First-principles data

the gas-phase dissociative electron attachment e⁻ + GeHEt → GeEt⁻ + H
functional: PBE0-D3(BJ)//ωB97X-D3(BJ)
remark: not checked against measurements
thermochemical threshold at 0 K: 1.89 eV

the aqueous cleavage of the Si-Si bond of Si(SiH3)F2-SiH3 (a cluster model of silicon) by F⁻ with NH4⁺, 3 further explicit waters, etchant at 1 mol/L, its parts already together, associative path
functional: DLPNO-CCSD(T)/CBS//B3LYP-D4 plus ωB97M-V/SMD solvation
remark: this method missed its lab check; no saddle was found, so a constrained structure stands in for it
Gibbs free energy of the first transition state (Si-F bond formation) relative to the separated reactants at 25 °C: 30.2 kJ mol⁻¹

a-In-Zn-O (In:Zn = 5:1) containing an O_i defect, site that at defect charge 0 hosts a peroxo group, with three O–In bonds of 2.19, 2.20 and 2.64 Å from one O and two of 2.13 and 2.29 Å from the other
functional: DFT-r2SCAN
remark: a learned potential made the glass; not checked against measurements, and a related check on crystals missed; a single hole may be bound too weakly; one site in one model
(2−/−) double acceptor level below the conduction band: 0.12 eV
(2−/−) double acceptor level above the valence band: 0.82 eV

V_O with added N near the a-HfO2/a-InGa3Zn2O8 interface, distance from interface 1 into the amorphous HfO2: 0.2 Å
functional: HISS
remark: one site in one model; one charge is only metastable; the glass itself may hold the carrier; includes a wider rearrangement of the stack; its depth differs with its charge; the same calculation in HSE06 missed its lab check
Fermi level above the amorphous InGa3Zn2O8 VBM at which charge states +2 and +1 have equal formation energy: 4.04 eV

amorphous InGaZnO4, Ga atom (neighbours O at 1.84, 1.84 and 1.90 Å; nearest metal Zn at 3.03 Å; 1.73 Å from the defect) with the most spin in its sphere at an O vacancy (charge +1; the missing O was bonded to 1 Ga and 2 Zn; nearest metals Ga at 1.7 Å, Zn at 2.1 Å, Zn at 2.4 Å, Ga at 3.2 Å and Ga at 3.4 Å)
functional: DFT-r2SCAN
remark: not checked against measurements; a learned potential made the glass; it may ionize in a larger cell; this method's Ga and In couplings were 30 to 70% too small in two measured radicals; the isotropic part lacks core polarization; this form is never the stable one in HSE06
⁶⁹Ga isotropic hyperfine coupling constant: 2032 MHz
principal hyperfine parameter Aii(⁶⁹Ga), smallest by absolute value: 1970 MHz
⁶⁹Ga hyperfine principal value (intermediate in magnitude): 1971 MHz
largest-magnitude principal component of the gallium-69 hyperfine interaction: 2156 MHz

ligand-exchange equilibrium [Cd(H2O)7]²⁺ + C2H7NO ⇌ [Cd(C2H7NO)(H2O)4]²⁺ + 3 H2O in water, ligand, in any protonation state: ethanolamine
functional: LC-ωPBE-D3(BJ)/SMD//B3LYP-D4 with no outer waters
remark: the same calculation in ωB97M-V/SMD missed its lab check; the method's mean absolute error on like measurements is 8.8 log units
decadic logarithm of the complexation constant at 25 °C: 9.6

substitutional F at the O site in a-InGaZnO with In:Ga:Zn = 1:2:1, O site, d(O–Ga) = 1.82, 1.90 Å and d(O–In) = 2.20 Å in the pristine structure, EF = E_CBM, chemical potentials from ½F2 and ½O2
functional: DFT-HSE06
remark: a learned potential made the glass; not checked against measurements; one site in one model
charged-state formation energy (q = +1): -0.70 eV

an isolated pair of neutral K and Y atoms, lowest electronic state found, spin-unrestricted
functional: scalar-relativistic MP2
remark: unlike r2SCAN's
net number of unpaired spins at a separation of 0.6 Å: 0.00
net number of unpaired spins at a separation of 0.9 Å: 0.00
net number of unpaired spins at a separation of 1 Å: 0.00
net number of unpaired spins at a separation of 1.2 Å: 2
net number of unpaired spins at a separation of 1.3 Å: 2

In-Ga-Zn oxide (amorphous, 1:4:1 metal atomic ratio), O atom (bonded to 1 In and 2 Ga; 1.71 Å from the defect) at an O vacancy holding two H (charge +2; as one H on metal and a hydroxyl; the missing O was bonded to 3 Ga; nearest metals Ga at 1.8 Å, Ga at 2.4 Å, Ga at 2.8 Å, Ga at 2.9 Å and Ga at 3.1 Å)
functional: DFT-r2SCAN
remark: such values missed their lab check; a learned potential made the glass
¹⁷O quadrupole coupling constant (C_Q): -5.62 MHz
asymmetry parameter η of the electric field gradient tensor: 0.65

clean Ru(0001) surface, reaction [C2H3O2]* + HfI4 → I* + [C2H3O2]HfI3* at a full inhibitor layer of acetic acid (bound by AcOH → C2H3O2* + ½ H2; 7.6 per nm²), less one molecule per cell,, supercell area of 1.57 nm²
functional: rev-vdW-DF2//r2SCAN+rVV10
remark: not checked against measurements
reaction energy before product desorption, relative to the separated reactants: -1.68 eV

Ta(CH3)2(NH3)Cl2* decomposition to Ta(CH3)(NH3)Cl2* and CH3* over the N-terminated (10-11) facet of epsilon-TaN
functional: rev-vdW-DF2
remark: this method puts whole depositions too far uphill
reaction energy E_rxn, non-interacting separate adsorbates: -0.72 eV

monoclinic (P21/c) HfO2 with Mg on 3.12% of the cation sites and compensating vacancies on 1.56% of the O sites, clamped to the polar phase's (001) plane at +3% biaxial strain, in its own lowest orientation, one quasi-random Hf31MgO63 cell
functional: r2SCAN+rVV10
Born effective charge Z* of Mg (average): 2.27 e
Born effective charge Z* of Hf (average): 5.09 e
Born effective charge Z* of O (average): -2.54 e

ferroelectric LiNbO3 in R3c, Cl on O's site, in the growth that favours it most, with chemical potentials relative to the elements of -2.13 eV for Cl and -3.56 eV for O
functional: r2SCAN with HSE06 band edges
remark: not converged with the cell's size; not checked against measurements
E_form at the VBM (q = +1): -2.16 eV
defect formation energy with EF halfway between the VBM and CBM: 0.36 eV

self-trapped holes (a peroxide at charge +2) in amorphous In2O3, on atoms within a few Å of an O site at the top of the valence band, originally bonded to In at 2.06 Å, In at 2.12 Å, In at 2.35 Å, Fermi level at the conduction band minimum, against the perfect film
functional: HSE06 (relaxed in HSE06)
remark: a learned potential made the glass; not checked against measurements, and a related check on crystals missed; one site in one model
charged-state formation energy (q = +1): 1.29 eV

pristine NiAl(110), I atom (bonded to Ti, and to Ni of the surface; one of 2 alike) of intact adsorbed TiI4, surface coverage 1.08 nm⁻²
functional: PBEsol ΔSCF on r2SCAN+rVV10 geometries
remark: its lab check passed, but had no case like this; at best metastable, as a reacted form is lower
BE(I 3d5/2) relative to the Fermi edge with single-line experimental calibration: 619.71 eV

InP in F-43m, Ge on In's site at the coherent twin boundary on (111), a rotation twin, charge +1
functional: r2SCAN (VASP)
net atomic charge of Ge from Bader analysis, site nearest the fault plane: 0.7 e
closest germanium–phosphorus contact at the position nearest the plane of the fault: 2.385 Å
off-site shift Δr(Ge) at the site closest to the fault: 0.01 Å
Q_Bader(Ge), far from the fault: 0.7 e
distance from Ge to its nearest P neighbor in the bulk-like region far from the fault: 2.382 Å
distance of the Ge atom from its ideal site in the bulk-like region far from the fault: 0.00 Å

gas-phase reaction Mo(EtCp)(CO)2(NO) + NH3 → Mo(NH2)(CO)2(NO) + EtCpH
functional: CCSD(T)//PBE0-D3(BJ)
remark: not checked against measurements
reaction enthalpy at 298 K: 219.2 kJ mol⁻¹

an adlayer of atomic Si on Si/Ti-terminated Ti5Si3(0001), 1.44 nm² cell
functional: r2SCAN+rVV10//rev-vdW-DF2
remark: not checked against measurements; lies above a mixture of thinner and denser layers in rev-vdW-DF2; run without spin, with rev-vdW-DF2's change with spin added
E_f per adsorbate at 14.6 nm⁻² (average, referenced to SiH4(g) and H2(g)): -0.29 eV

hafnon (HfSiO4), F(O) center, charge +1, atom: Hf with 7 O at 2.03 to 2.29 Å and 1 F at 2.28 Å, 2.3 Å from the defect
functional: DFT-r2SCAN
QTAIM atomic charge of Hf in the ground state: 2.73 e
shift in the QTAIM atomic charge of Hf from its value in the defect-free crystal: -0.01 e

gas-phase EI fragmentation IrClBr3 + e⁻ → [IrClBr2]⁺ + Br + 2e⁻
functional: CCSD(T)//ωB97X-D3(BJ)
remark: not checked against measurements; a ground state's spin is unsure
thermochemical threshold at 0 K: 11.02 eV

interstitial F at the coincidence interface of tetragonal MoSi2(110) with Ta-terminated WC-type TaN(0001), one solute atom per 0.71 nm², matched at 4:9 surface cells, rotated by 0.1°, TaN strained by 2.8% and 2.5%
functional: DFT-r2SCAN
remark: not checked against measurements; an idealized interface, with no sites tried inside the TaN; the host has moments that may be an artifact; the conductor would break within itself first
surface segregation energy of an interstitial solute from bulk MoSi2 onto the MoSi2 fracture surface (< 0 when bound): -6.37 eV

amorphous ternary oxide containing gallium and zinc in a mole ratio of 1 to 1, Zn atom (neighbours O at 1.95, 2.00, 2.07 and 2.14 Å; nearest metal Ga at 2.98 Å; 4.01 Å from the defect) at an O vacancy (charge +1; the missing O was bonded to 2 Ga and 1 Zn; nearest metals Ga at 1.5 Å, Ga at 2.0 Å, Zn at 2.1 Å, Ga at 3.3 Å and Ga at 3.4 Å)
functional: DFT-r2SCAN
remark: not checked against measurements; a learned potential made the glass; the isotropic part lacks core polarization; this form is never the stable one in HSE06
⁶⁷Zn isotropic hf coupling: 11.4 MHz
principal ⁶⁷Zn hyperfine coupling constant of smallest magnitude: 10.7 MHz
principal value of A(⁶⁷Zn) with the second-largest magnitude: 10.9 MHz
⁶⁷Zn hyperfine principal value (largest in magnitude): 12.7 MHz

pristine TiN(100), reaction [C2H5O]* + RuCp2 → C5H5* + [C2H5O]Ru(C5H5) (RuCp2 = bis(cyclopentadienyl)ruthenium) at a full inhibitor layer of ethanol (bound by EtOH → C2H5O* + ½ H2; 6.7 per nm²), supercell area 1.78 nm², p_gas = 10 Pa
functional: transition-state theory on optB88-vdW//r2SCAN+rVV10
remark: not checked against measurements; from a constrained structure, not a true saddle; the final products' energy is unknown; with estimated vibrations
log10(r_net / s⁻¹) per site at 150 °C, competing reactions neglected: -76.0
log10(r_net / s⁻¹) per site at 250 °C, competing reactions neglected: -61.4
log10(r_net / s⁻¹) per site at 350 °C, competing reactions neglected: -51.5

SiH3(NMe2) adsorbed on bare monoclinic HfO2(001), associative (non-dissociative) adsorption at 0.95 nm⁻²
functional: r2SCAN+rVV10
remark: not checked against measurements; the surface is metastable, as it has a lower form; at best metastable, as a reacted form is lower in r2SCAN+rVV10; a bond of the surface opens
E_ads (negative for stable adsorption): -2.12 eV

unpassivated, adsorbate-free Ge(001) surface, 2×1, reaction In (adatom) + Ge (top layer) → In (top layer) + Ge (adatom) (incorporation of an adatom), surface supercell of 2.56 nm²
functional: r2SCAN+rVV10
remark: not checked against measurements
incorporation energy E_inc, negative for favourable incorporation: 0.18 eV

bcc Ta, N(i) center, in the lowest-energy configuration along its migration path
functional: RPBE
remark: the same calculation in PBEsol missed its lab check
P_min, lowest principal value of the elastic dipole tensor Pij (P > 0 for expansion): 4.8 eV
intermediate principal elastic dipole component (sign convention: positive = expansive): 4.8 eV
largest principal value of the elastic dipole tensor (positive for lattice expansion): 12.8 eV

amorphous In-Ga oxide (In:Ga = 3:1), O atom (bonded to 3 In; 3.34 Å from the defect) at an O vacancy holding one H (charge +1; as H on metal; the missing O was bonded to 3 In and 1 Ga; nearest metals In at 2.0 Å, In at 2.2 Å, In at 2.3 Å, Ga at 2.9 Å and In at 3.7 Å)
functional: LAK on r2SCAN geometries
remark: such values missed their lab check; a learned potential made the glass
¹⁷O quadrupole coupling constant (C_Q): 5.44 MHz

splitting of a free GeCl4 molecule into neutral GeCl3 and Cl fragments
functional: ωB97M-V//ωB97X-D3(BJ)
remark: not checked against measurements
D_0: 3.77 eV

Cu2O(100) with 5.6 bridging OH per nm² (a model of copper's native oxide), reaction O-H* + Ru(tmm)(CO)3 → O-Ru(CO)3(tmm·H)* (Ru(tmm)(CO)3 = tricarbonyl(trimethylenemethane)ruthenium) at a full inhibitor layer of (dimethylamino)trimethylsilane (bound by SiMe3(NMe2) + H* → SiC3H9* + C2H7N; 2.8 per nm²), less one molecule per cell,, 1.43 nm² cell, gas at 10 Pa
functional: transition-state theory on HSE06-D3(BJ)//r2SCAN+rVV10
remark: not checked against measurements; the product can fall back, so it assumes a further step that takes 1 s; with estimated vibrations
log10(r_net / s⁻¹) per site at 150 °C, competing reactions neglected: -16.0
log10(r_net / s⁻¹) per site at 250 °C, competing reactions neglected: -15.6
log10(r_net / s⁻¹) per site at 350 °C, competing reactions neglected: -15.3

W(CO)5 + N2H4 → W(NH2)2(CO)5 (gas phase, oxidative addition)
functional: PBE0-D3(BJ) on a saddle from the learned potential OrbMol-v2
remark: not checked against measurements; DFT didn't confirm this saddle
singlet TS electronic energy with respect to the isolated reactants: 143.8 kJ mol⁻¹

an N vacancy near the interface of Al2O3 on GaN(0001), 6.1 Å into the GaN from interface 2, the N face, (000-1), of GaN against Al2O3, at a site bonded to 4 Ga
functional: DFT-HSE06
remark: one site in one model; this method missed its lab check
(+1/0) charge transition level above the VBM of GaN: 3.04 eV
trap level (+1/0) below EC of GaN: 0.17 eV
Fermi level above the amorphous Al2O3 VBM at which charge states +1 and 0 have equal formation energy: 4.54 eV
(+1/0) charge transition level below the CBM of amorphous Al2O3: 0.90 eV
(0/-1) charge transition level above the VBM of GaN: 3.12 eV
trap level (0/-1) below EC of GaN: 0.09 eV

CuAl in C2/m, Cl substituting for Cu in an off-center position, Cu sublattice 4i, first neighbor Al, first-neighbor distance 2.49 Å, cell choice β = 125°
functional: RPBE + defect scattering theory
remark: not checked against measurements; a host atom left its site as it relaxed
Tr(Δρ0)/(3c) (c → 0): 20.0 μΩ cm per at.%